{"compound": "orthorhombic RuNbB2", "space_group": "Pnma, no. 62", "system": "neutral Nb vacancy defect", "method": "r2SCAN", "vacancy-induced Δμ_tot [Bohr magnetons]": 0.00}
{"compound": "triclinic Sr10As2Se7", "space_group": "P-1, no. 2", "system": "neutral Se vacancy defect", "method": "r2SCAN", "vacancy-induced Δμ_tot [Bohr magnetons]": 0.00}
{"compound": "monoclinic GaPtSe", "space_group": "P21/c, no. 14", "system": "neutral Ga vacancy defect", "method": "r2SCAN", "vacancy-induced Δμ_tot [Bohr magnetons]": 1.55}
{"compound": "orthorhombic Th2MnN3", "space_group": "Immm, no. 71", "system": "neutral N vacancy defect", "method": "r2SCAN", "vacancy-induced Δμ_tot [Bohr magnetons]": 0.00}
{"compound": "tetragonal MnCdTe2", "space_group": "P-4m2, no. 115", "system": "neutral Te vacancy defect", "method": "r2SCAN+rVV10", "vacancy-induced Δμ_tot [Bohr magnetons]": 0.00}
{"compound": "tetragonal Be2LiBO4", "space_group": "I-42m, no. 121", "system": "neutral O vacancy defect", "method": "HSE06", "vacancy-induced Δμ_tot [Bohr magnetons]": 0.00}
{"compound": "LiHgCd3InTe2Se4", "space_group": "P-421m", "system": "neutral Cd vacancy", "method": "r2SCAN", "vacancy-induced Δμ_tot [Bohr magnetons]": 0.00}
{"compound": "orthorhombic perovskite strontium hafnate", "space_group": "Pnma, no. 62", "system": "neutral O vacancy defect", "method": "r2SCAN", "vacancy-induced Δμ_tot [Bohr magnetons]": 0.00}
{"compound": "Zr4SiN2", "space_group": "Cmcm", "system": "neutral N vacancy", "method": "r2SCAN", "vacancy-induced Δμ_tot [Bohr magnetons]": 0.00}
{"compound": "monoclinic zinc pyroarsenate", "space_group": "C2/c, no. 15", "system": "neutral O vacancy defect", "method": "r2SCAN", "vacancy-induced Δμ_tot [Bohr magnetons]": 0.00}
{"compound": "monoclinic Ti15PtO32", "space_group": "C2, no. 5", "system": "neutral O vacancy defect", "method": "r2SCAN", "vacancy-induced Δμ_tot [Bohr magnetons]": 0.00}
{"compound": "silver beta-alumina (Al11AgO17)", "system": "neutral O vacancy defect", "method": "r2SCAN", "vacancy-induced Δμ_tot [Bohr magnetons]": 0.00}
{"compound": "monoclinic Hf13Eu4N21", "space_group": "C2/m, no. 12", "system": "neutral N vacancy defect", "method": "r2SCAN", "vacancy-induced Δμ_tot [Bohr magnetons]": 2.51}
{"compound": "orthorhombic Pd3S", "space_group": "Cmcm, no. 63", "system": "neutral S vacancy defect", "method": "r2SCAN", "vacancy-induced Δμ_tot [Bohr magnetons]": 0.00}
{"compound": "rhombohedral Zr2ScNaN4", "space_group": "R-3m, no. 166", "system": "neutral N vacancy defect", "method": "PBEsol", "vacancy-induced Δμ_tot [Bohr magnetons]": 0.00}
{"compound": "orthorhombic Ca27Po2S25", "space_group": "Immm, no. 71", "system": "neutral S vacancy defect", "method": "r2SCAN", "vacancy-induced Δμ_tot [Bohr magnetons]": 0.00}
{"compound": "tetragonal GaInAs2", "space_group": "P-42c, no. 112", "system": "neutral In vacancy defect", "method": "r2SCAN", "vacancy-induced Δμ_tot [Bohr magnetons]": 1.69}
{"compound": "cubic AlFeMnW", "space_group": "F-43m, no. 216", "system": "neutral Fe vacancy defect", "method": "r2SCAN", "vacancy-induced Δμ_tot [Bohr magnetons]": 0.00}
{"compound": "La2NiHfO6", "space_group": "P21/c", "system": "neutral O vacancy", "method": "r2SCAN+U", "vacancy-induced Δμ_tot [Bohr magnetons]": 0.00}
{"compound": "hexagonal BeNaN", "space_group": "P63/mmc, no. 194", "system": "neutral N vacancy defect", "method": "r2SCAN", "remark": "unsure", "vacancy-induced Δμ_tot [Bohr magnetons]": 0.00}
{"compound": "orthorhombic Hf2ON2", "space_group": "Ibca, no. 73", "system": "neutral N vacancy defect", "method": "r2SCAN", "vacancy-induced Δμ_tot [Bohr magnetons]": 1}
{"compound": "orthorhombic YCaSrKTe4", "space_group": "Imma, no. 74", "system": "neutral Te vacancy defect", "method": "r2SCAN+rVV10", "vacancy-induced Δμ_tot [Bohr magnetons]": 0.00}
{"compound": "rhombohedral Al4MgN4", "space_group": "R-3m, no. 166", "system": "neutral N vacancy defect", "method": "r2SCAN", "vacancy-induced Δμ_tot [Bohr magnetons]": 0.00}
{"compound": "ScH2I", "space_group": "P21/c", "system": "neutral Sc vacancy", "method": "r2SCAN", "vacancy-induced Δμ_tot [Bohr magnetons]": 1}
{"compound": "Ti12O23(O2)", "space_group": "Cm", "system": "neutral Ti vacancy", "method": "r2SCAN", "vacancy-induced Δμ_tot [Bohr magnetons]": 2}
{"compound": "triclinic Lu8Si4O19", "space_group": "P1, no. 1", "system": "neutral Si vacancy defect", "method": "r2SCAN", "vacancy-induced Δμ_tot [Bohr magnetons]": 0.00}
{"compound": "trigonal indium arsenate", "space_group": "P3121, no. 152", "system": "neutral O vacancy defect", "method": "HSE06", "vacancy-induced Δμ_tot [Bohr magnetons]": 0.00}
{"compound": "monoclinic TiTeO5", "space_group": "P21/c, no. 14", "system": "neutral O vacancy defect", "method": "r2SCAN", "vacancy-induced Δμ_tot [Bohr magnetons]": 0.00}
{"compound": "cubic Bi4Ag3O12", "space_group": "Im-3, no. 204", "system": "neutral O vacancy defect", "method": "r2SCAN", "vacancy-induced Δμ_tot [Bohr magnetons]": 0.00}
{"compound": "monoclinic AlScCoO4", "space_group": "P2/m, no. 10", "system": "neutral O vacancy defect", "method": "r2SCAN+U", "vacancy-induced Δμ_tot [Bohr magnetons]": 0.00}
{"compound": "trigonal Pt2AgSe3", "space_group": "P-3m1, no. 164", "system": "neutral Ag vacancy defect", "method": "r2SCAN+rVV10", "vacancy-induced Δμ_tot [Bohr magnetons]": 0.00}
{"compound": "Na2Ra3HgAs2S2", "space_group": "P-3m1", "system": "neutral S vacancy", "method": "r2SCAN", "vacancy-induced Δμ_tot [Bohr magnetons]": 0.00}